Simulation summary

* ordered GaTe0.5Se0.5 in P3m1, freestanding sheet, 2-layer-thick film: HSE06@PBE electron affinity 3.66 eV
* Cd2ZnTe3 in I-4m2, (100) surface, 4.6 Å film: GGA-PBE electron affinity 3.42 eV